Calculated properties

* Rb2CoF4 in I4/mmm, No. 139, (114) facet, terminated by RbF over half a layer of F and Co: r2SCAN+U surface energy 0.46 J/m²
* Sc2AsSe in R-3m, No. 166, (10-14) facet, terminated by Sc2AsSe over Sc2AsSe: r2SCAN surface energy 0.63 J/m²
* yttrium palladium borocarbide in I4/mmm, No. 139, (112) facet, terminated by B over YPd2C: r2SCAN surface energy 1.31 J/m²
* G-phase MnAl12, (310) facet, terminated by Al over 2 Al: r2SCAN surface energy 1.16 J/m²
* mercuric fluoride in Fm-3m, No. 225, (110) facet, terminated by HgF2 over HgF2: r2SCAN surface energy 0.52 J/m²
* ErAgPb in P-62m, No. 189, (10-10) facet, terminated by half a layer of ErAgPb over Ag: r2SCAN surface energy 1.06 J/m²
* Pt5Al3 in Pbam, No. 55, (010) facet, terminated by Pt over Al: r2SCAN surface energy 1.83 J/m²
* ZnF2 in Pbcn, (001) surface, ending in F over Zn: r2SCAN surface energy 0.70 J/m²
* La3AgGeS7 in P63, (11-20) surface, ending in half a plane of Ag2Ge2S2 over S: r2SCAN surface energy 0.83 J/m²
* Nb7Ru6B8 in P6/m, No. 175, (11-20) facet, terminated by Nb (out of NbB) over Nb, B (out of NbB) and Ru: r2SCAN surface energy 3.47 J/m²
* Sn4Te3Se in Cmmm, No. 65, (010) facet, terminated by half a layer of Sn2Te2 over Sn2TeSe: r2SCAN+rVV10 surface energy 0.41 J/m²
* δ-NiIn in Pm-3m, (110) surface, ending in NiIn over NiIn: r2SCAN surface energy 1.02 J/m²
* CaZn2P2 in P-3m1, No. 164, (10-11) facet, terminated by Zn over P: r2SCAN surface energy 0.55 J/m²
* chalcopyrite zinc germanium nitride, (110) facet, terminated by N over ZnGe: r2SCAN surface energy 1.94 J/m²
* TiVO4 in C2/m, No. 12, (010) facet, terminated by TiVO4 over TiVO4: r2SCAN+U surface energy 0.95 J/m²
* cubic potassium hexafluorosilicate in Fm-3m, No. 225, (111) facet, terminated by K over 3 F: r2SCAN surface energy 0.15 J/m²